DFT results

Al4AsN2P in P3m1 was studied in HLE17, where its near-Fermi-level density of states (DOS, window half-width ≈ 0.2 eV) equals 0.028 states/eV per atom.
Within MS-B86bl, NNa6Np2O7 in Cmmm (dopants close together) is found to have a total spin magnetic moment of the cell of 6 μ_B and a maximum atom-resolved spin moment of 2.087 μ_B.
Within MACE-MPA-0 (machine-learned potential), CoLa4Ni3O10 in P-1 is found to have a cell volume per atom of 13.4 A^3/atom.
Within MACE-MPA-0 (machine-learned potential), Al3As2Sb in Cmcm is found to have a ΔHf of -0.14 eV atom⁻¹.
a Cd2SSe(100) slab in Pmmn (t_film = 5.8 Å) was studied in r2SCAN+D3(BJ)-ATM, where its near-Fermi-level density of states (DOS, window half-width ≈ 0.2 eV) equals 0.217 states/eV per atom.
Zr_{Ta} (next to 12 Mn, 3 Ta and 1 Ti) in Mn8Ta3Ti in P3m1 (on 1 of 9 sublattice sites) was studied in r²SCAN, where its near-Fermi-level density of states (DOS, window half-width ≈ 0.4 eV) equals 0.822 states/eV per atom, its spin polarization near the Fermi level equals 31.86 % and its maximum atom-resolved spin moment equals 1.565 μ_B.
Nb_{Ta} in Ru3Ta4W in I4/mmm (on 1 of 16 sublattice sites) was studied in r²SCAN, where its near-Fermi-level density of states (DOS, window half-width ≈ 0.4 eV) equals 0.814 states/eV per atom.
W substituting for Nb in A15 Nb3Pt in Pm-3n (1 in 24) was studied in PBEsol, where its substitutional energy equals 0.61 eV.
Within LAK, N_{O} (site 1 of 3) in tribarium tungstate in P2_1/c (8.33% N-doped) is found to have a total spin magnetic moment of the cell of 1 μ_B and a maximum atom-resolved spin moment of 0.581 μ_B.
An ultrathin sheet of BiNi2S in Pmma (2-layer-thick film) was studied in vdW-DF2, where its near-Fermi-level density of states (DOS, window half-width ≈ 0.2 eV) equals 0.574 states/eV per atom.
Within r2SCAN+SOC, Mo2TaTi in Cmcm is found to have a cell volume per atom of 16.2 A^3/atom.
The (100) surface of LaIr2In2 in I4/mmm (6.4 Å film) was studied in r2SCAN+SOC, where its near-Fermi-level density of states (DOS, window half-width ≈ 0.2 eV) equals 0.744 states/eV per atom.